Compound, Method, Remark, Result
"AlP0.125Sb0.875/In0.875Al0.125As0.9375P0.0625, (001) orientation, at the in-plane lattice constant of InAs", HSE06+SOC, -, conduction band offset E_c(In0.875Al0.125As0.9375P0.0625) − E_c(AlP0.125Sb0.875) -1.084 eV; valence band offset E_v(AlP0.125Sb0.875) − E_v(In0.875Al0.125As0.9375P0.0625) 0.190 eV; computed bandgap of AlP0.125Sb0.875 1.419 eV; computed bandgap of In0.875Al0.125As0.9375P0.0625 0.525 eV
Pm-3m YAg(110) on Cmcm BaPdS2(110), r2SCAN+rVV10, this method failed a lab check: work of separation, work of separation W_sep 2.25 J m⁻²
titanium trialuminide (112) (I4/mmm)/barium hexafluorostannate (10-10) (R-3), r2SCAN+rVV10, this method failed a lab check: work of separation, work of separation W_sep 1.31 J m⁻²
"lanthanum gallate/Y0.5Bi0.5Al0.25Sc0.75O3, (001) orientation, at the in-plane lattice constant of Y0.5Bi0.5Al0.25Sc0.75O3", a dielectric-dependent hybrid+SOC, -, valence band offset E_v(LaGaO3) − E_v(Y0.5Bi0.5Al0.25Sc0.75O3) -1.125 eV; computed bandgap of LaGaO3 5.700 eV; computed bandgap of Y0.5Bi0.5Al0.25Sc0.75O3 4.065 eV